Computed values

A defect pair of a Ca-for-Al substitution and a C-for-O substitution in alpha-aluminium oxide (space group R-3c) (charge +1, atom: C with 2 O at 1.51 to 1.56 Å, 2 Al at 1.92 to 1.93 Å and 1 Ca at 2.46 Å, part of the defect) was studied in r²SCAN ΔSCF (remark: such values missed their lab check; less sure, as charge may have moved towards the hole), where its ΔEB(C 1s) relative to C_Al (q = +1) equals -5.97 eV and its final-state component of the C 1s CLS (vs. C_Al with q = +1) equals -0.26 eV.
the fourth transition state in the aqueous cleavage of the Si-N bond of Si(CH3)(NH2)2-NHSiH3 (a cluster model of SiCN) by HF2⁻ with NH4⁺ (3 further explicit waters, etchant at 1 mol/L, its parts already together, associative path; at this point: H transfer) was studied in ωB97M-V/SMD//B3LYP-D4, where its WBI of the Si–N bond to the leaving group equals 0.51, its central Si atomic charge (IAO) equals 1.74 e and its IAO charge on the leaving N equals -1.04 e.
the oxidation by aqueous H2O2 plus HCl of the Si-Si back bond of SiF-Si at a corner of an H-capped Si10 cluster ((111) model) (1 mol dm⁻³ preassociated etchant, 3 further water molecules treated explicitly, oxidation in more than one elementary step) was studied in r²SCAN-D4/SMD//B3LYP-D4 (remark: this method missed its lab check; in ωB97M-V/SMD it lies below a neighboring minimum, so is no barrier from that side), where its free energy of TS1 (Si–O formation with H transfer) relative to the isolated reactants at 25 °C equals 78.3 kJ/mol.
Within RPBE//rev-vdW-DF2, MoF6 on the Si-terminated tetragonal MoSi2(112) surface at an initial Cl coverage of 6.5 atoms/nm² (in-plane cell area 1.24 nm²) (remark: the same calculation in rev-vdW-DF2 missed its lab check on clean surfaces; the surface itself rearranges; the layer rearranges into a higher form than its reference, and a lower one may exist; may include a further rebuilding of the surface) is found to have a surface binding energy of the adsorbate, Eb (negative if bound) of 0.16 eV.
Within HSE06 hybrid DFT, V_In near the In0.5Ga0.5As/InP(001) interface, with the In0.5Ga0.5As pseudomorphic (d_int = 0.8 Å in InP (interface #1), 1NN shell: 2 As, 2 P) (remark: one site in one model; one charge is only metastable; this method missed its lab check) is found to have a vertical trap level above EV of In0.5Ga0.5As, charge state -2 → -3 of 0.78 eV, an E_rel (q: -2 → -3, after the vertical transition) of 0.17 eV, a vertical trap level above EV of In0.5Ga0.5As, charge state -3 → -2 of 0.46 eV, an E_rel (q: -3 → -2, after the vertical transition) of 0.15 eV and a ΔQ (-2/-3) of 3.0 amu^½ Å.
an interstitial O at the 180° domain wall on (100) in polar orthorhombic (Pca21) Hf0.5Zr0.5O2 (reversed tetragonal distortion with in-register polar layers, layered cation order alternating along c, q = -2, site (0, 0, 0.5) of the nonpolar parent cell, 51 Å² of wall per defect) was studied in HSE06 on r²SCAN+rVV10 geometries (remark: not checked against measurements; the extra O can hold its layer partly reversed; the wall slides freely from some places; uncorrected for its images' field, which can attract the wall), where its E_bind (defect–wall, positive when attractive) equals 0.406 eV.
The reaction Ga(CH3)2* → GaCH3* + CH3* (decomposition of an adsorbed fragment; the group's CH3 moves to a surface Ge atom that is three or more bonds from its site, and its Ga atom bonds to a surface Ge atom that is bonded to its site) at neighbouring atoms of two dimers in one row (Ge-Ga(CH3)2 and Ge-CH3) on otherwise clean Ge(001)-2×1 (2.56 nm² cell) was studied in r²SCAN+rVV10 (remark: the surface rearranged as it relaxed), where its new C-Ge bond length in the product equals 1.98 Å and its new Ga-Ge bond length in the product equals 2.34 Å.
Ga vacancy near the interface of coherently strained Al0.25Ga0.75N on GaN(0001) (3.5 Å into the Al0.25Ga0.75N from interface 2, the N-face (000-1) of GaN against Al0.25Ga0.75N, site bonded to 4 N) was studied in HISS (remark: one site in one model; the defect moves or rebonds away from this site; includes a wider rearrangement of the stack; the same calculation in HSE06 missed its lab check), where its thermodynamic charge transition level ε(+4/+3) referenced to the GaN valence band maximum equals 0.43 eV and its thermodynamic charge transition level ε(+3/0) referenced to the GaN valence band maximum equals 0.94 eV.
The reaction La* + 3 Cl* + 3 CH3OH(g) → La vacancy + La(OCH3)3(g) + 3 HCl(g) at a top La atom (originally bonded to 8 Cl) on (10-10) LaCl3 surface (surface area of 1.96 nm² per cell) was studied in rev-vdW-DF2//r²SCAN+rVV10 (remark: r2SCAN+rVV10 missed its lab check on which materials etch), where its overall reaction energy per atom removed equals 6.05 eV.
the gas-phase Cp protonolysis CpRh(CH2=CHCH=CH2) + CH3SH → Rh(CH2CHCHCH2)(CH3S) + CpH was studied in transition-state theory with Eckart tunneling on PBE0-D3(BJ)//ωB97X-D3(BJ) (remark: the same calculation in ωB97M-V missed its lab check on rates; part of the path wasn't followed, so the barrier may be higher), where its log10 of the high-pressure-limit rate constant (cm³ molecule⁻¹ s⁻¹) at 100 °C equals -26.0, its log10 of the high-pressure-limit rate constant (cm³ molecule⁻¹ s⁻¹) at 200 °C equals -23.3, its log10 of the high-pressure-limit rate constant (cm³ molecule⁻¹ s⁻¹) at 300 °C equals -21.7 and its log10 of the high-pressure-limit rate constant (cm³ molecule⁻¹ s⁻¹) at 400 °C equals -20.6.
Within r²SCAN with semicore states, an O atom (bonded to 4 Zn at 1.96 to 2.06 Å) in amorphous gallium zinc oxide with an atomic Ga:Zn ratio of 1:5 (no defects, quench #7) (remark: such values missed their lab check; a learned potential made the glass) is found to have a ¹⁷O C_Q of 3.55 MHz.
H interstitial near the interface between Al2O3 and As-terminated GaAs(001) (2.4 Å into the GaAs from interface 2, the lower As-terminated (001) face of GaAs against Al2O3, bonded to 1 As at charge +1, bonded to 1 Ga at charge -1) was studied in TASK (remark: one site in one model; its depth differs with its charge; the same calculation in HSE06 missed its lab check), where its effective electron correlation energy, U_eff, of the defect in charge state 0 equals -2.24 eV.